Computed values

H2 Li2 Pt1 (Immm) / r²SCAN / visible transmittance T_vis at a film thickness of 10 nm 61 %
Cd1 O7 P2 Rb2 (P2₁/c) / r²SCAN / rms displacement u_rms of P along [100] at T = 298 K 0.098 angstrom / rms vibrational amplitude of P in the b direction at 298 K 0.109 angstrom / rms displacement of P along c at 298 K 0.109 angstrom / rms displacement u_rms of O along [100] at T = 298 K 0.140 angstrom / rms vibrational amplitude of O in the b direction at 298 K 0.146 angstrom / rms displacement of O along c at 298 K 0.130 angstrom
Mn4 N12 P6 S1 (I4̄3m), for T = 600 K / r²SCAN / percentage share of four-phonon interactions in the scattering of heat-conducting phonons 8
Bi1 F7 K3 (Cm) / r²SCAN / NN Bi–F separation 2.16 angstrom / NN K–F separation 2.54 angstrom
Ga2 Mn1 Ti1 (P4/mmm) / r²SCAN + spin-orbit coupling / orbital magnetic moment of manganese with spins along c 0.016 μ_B / orbital magnetic moment of manganese with spins along the a axis 0.013 μ_B
a-Se-Si-Sb (16 at.% Si and 8 at.% Sb, balance Se) / a learned potential (remark: the network and its density may be an artifact of the potential) / average number of nearest neighbors per atom 2.407
C₁₂H₁₆CaK₂N₁₂O₁₆ (C2/m), antisite Ca on the K sublattice, chemical potentials set by the host's decomposition products / r²SCAN+rVV10 with HSE06 band edges (remark: further charges may be stable) / formation energy with the Fermi level at midgap 1.23 eV
PbTe(110) (Fm3̄m) grown on MgAl₂O₄(110) (Fd3̄m) / r²SCAN+rVV10 with HSE06 band edges (remark: this method missed its lab check) / conduction band offset of PbTe with respect to MgAl₂O₄ -3.75 eV
Ba3PtAu (C2/m) / r²SCAN / principal EFG component V_zz at the Pt site -8.12 ×10²¹ V/m² / EFG asymmetry parameter η at the Pt site 0.35 / principal EFG component V_zz at the Au site -5.91 ×10²¹ V/m² / EFG asymmetry parameter η at the Au site 0.02 / unsigned quadrupole coupling constant (QCC) of Au 78.1 MHz / highest NQR transition frequency for Au 39.1 MHz
BaMgIrGa2 (P4/mmm) / r²SCAN / calculated E_g^SOC 0.00 eV
Co1 Ru5 V6 (Immm) / r²SCAN + spin-orbit coupling / magnetocrystalline anisotropy constant 0.059 MJ/m³ / magnetocrystalline anisotropy (MCA) 0.0084 meV per magnetic atom / anisotropy field 0.34 T / hardness parameter κ 0.63 / theoretical maximum energy product 37 kJ/m³
monolayer WS₂–a-Al₀.₈Hf₀.₂O₁.₆ interface / r²SCAN (remark: a learned potential made the glass; this method failed its lab check) / volumetric mass density of the gate dielectric 4.668 g/cm3 / optical permittivity of the dielectric 3.088